Computed values

When a (110)-oriented surface of NbCoCuIn (F-43m, no. 216) (slab thickness = 8.7 Å) is calculated with DFT-r2SCAN, the surface energy σ is 1.79 J m-2.
When a (101)-oriented surface of Y5NiAu4 (P4/mmm, no. 123) (slab thickness = 6.9 Å) is calculated with DFT-PBEsol, the surface energy σ is 1.27 J m-2.
We ran DFT-r2SCAN on a (001)-oriented surface of MoNi2 (Cmcm, no. 63) (slab thickness = 8.3 Å) and found that its surface energy σ is 2.44 J m-2.
When the (11-20) surface of FeCo4Ni (P3m1) (7.4 Å film) is calculated with DFT-PBEsol, the surface energy σ is 2.83 J m-2.
We ran optPBE-vdW on a (110)-oriented surface of Sc6As2S (C2/m, no. 12) (slab thickness = 3.5 Å) (remark: doubtful: it includes the strain energy of another functional's geometry) and found that its surface energy σ is 1.41 J m-2.
When the (110) surface of Mg2SeTe (P4/mmm) (14.3 Å film) is calculated with DFT-r2SCAN, the surface energy σ is 0.24 J m-2.
When a (10-10)-oriented surface of Cu2Al (P-3m1, no. 164) (slab thickness = 10.7 Å) is calculated with DFT-HSE06 (remark: doubtful: it includes the strain energy of another functional's geometry), the surface energy σ is 1.69 J m-2.
When a (100)-oriented surface of CdSn4Te5 (I4, no. 79) (slab thickness = 9.8 Å) is calculated with DFT-r2SCAN (remark: doubtful: it includes the strain energy of another functional's geometry), the surface energy σ is 0.24 J m-2.
When a (001)-oriented surface of Pb4CdS5 (I4/m, no. 87) (slab thickness = 11.7 Å) is calculated with DFT-HSE06, the surface energy σ is 0.12 J m-2.
When a (010)-oriented surface of Nb2TiC3 (C2/m, no. 12) (slab thickness = 9.3 Å) is calculated with DFT-PBEsol, the surface energy σ is 3.58 J m-2.
When the (100) surface of BaPdAlSi2 (I-4m2) (6.4 Å film) is calculated with DFT-r2SCAN, the surface energy σ is 0.95 J m-2.
We ran HISS on a (010)-oriented surface of Mg4La2PtPd (Amm2, no. 38) (slab thickness = 10.7 Å) (remark: doubtful: it includes the strain energy of another functional's geometry) and found that its surface energy σ is 1.02 J m-2.